Calculated properties

EAM (force field) gives Ta6Pt7 (R-3m, #166) a C44 of 35.85 GPa and a Voigt-Reuss-Hill Poisson ratio ν_VRH of 0.389.
DFT-r2SCAN predicts that Mg3Y4Sn (R-3m, #166) (-2.4% uniaxial strain along [11-20]) has a volume per atom of 26.6 A^3/atom.
MACE-MPA-0 (machine-learned potential) gives Ba2PrRuO6 (P4/mmm, #123) (+1.5% uniaxial strain along [100]) an E_strain of 1.634 meV atom⁻¹ and a uniaxial stress (tension positive) of 2.145 GPa.
DFT-HSE06 predicts that CaLaNi4Ge4 (P4/mmm, #123) has a N(E) within ~0.2 eV of E_F of 0.463 states/eV per atom.
DFT-PBEsol gives UCu2P2 (P-3m1, #164) (+1.5% biaxial strain in the (10-10) plane) a spin polarization P close to the Fermi level of 99.21 % and an average in-plane normal stress (+ tensile, − compressive) of 3.542 GPa.
DFT-r2SCAN gives KAlSe2 (I4/mcm, #140) (+1.2% biaxial strain in the (001) plane) a strong-absorption onset (α = 10 μm⁻¹) of 4.400 eV, an optical reflectance for 589 nm light of 15.18 %, a real refractive index (589 nm) of 2.277, an extinction coefficient at 589 nm of 0.000, a real refractive index (193 nm) of 2.663 and an extinction coefficient at 193 nm of 1.931.
PET-MAD-S 1.6 (machine-learned potential) predicts that NaClF (I4/mmm, #139) (-1.6% biaxial strain in the (110) plane) has an E_strain of 1.712 meV atom⁻¹ and an average in-plane normal stress (+ tensile, − compressive) of -1.052 GPa.
rev-vdW-DF2 gives In5H9 (I4mm, #107) a N(E) within ~0.4 eV of E_F of 0.207 states/eV per atom.
DFT-r2SCAN predicts that HfAlNbN3 (P-3m1, #164) (P-3m1 order with 0% unlike pairs) has a density of 9.155 g/cm³, a ⟨d_NN⟩ of 2.144 Å, a lattice parameter along the a axis of 3.039 Å and a unit cell dimension c of 15.44 Å.
DFT-r2SCAN predicts that Ir3RhAl4 (P2/m, #10) has a formation energy from the elements of -0.89 eV per atom.
SevenNet-l3i5 (machine-learned potential) gives YAuOS (Cmme) a volume per atom of 17.9 A^3/atom.
HISS predicts that TiMoPt4Ag2 (P-4m2, #115) (on the lattice of TiMoCo4Ag2) has a N(E) within ~0.2 eV of E_F of 0.464 states/eV per atom.